{"formula": "bare Ru(0001) versus β-Si3N4(0001) with 6.0 Cl and 6.0 NH per nm²", "case": "initial uptake of tricarbonyl(trimethylenemethane)ruthenium with no inhibitor, precursor at 10 Pa", "xc": "transition-state theory on rev-vdW-DF2//r2SCAN+rVV10 (no better than guessing on published processes)", "remark": "this method missed its lab check on sticking probabilities; first steps on ideal surfaces, not a film's selectivity; this approach missed its lab check on selectivity; uptake on Ru(0001) may be too high", "uptake rate ratio, Ru(0001) versus chlorinated Si₃N₄ (log10), at 150 °C": 22.2, "uptake rate ratio, Ru(0001) versus chlorinated Si₃N₄ (log10), at 250 °C": 18.6, "uptake rate ratio, Ru(0001) versus chlorinated Si₃N₄ (log10), at 350 °C": 16.1}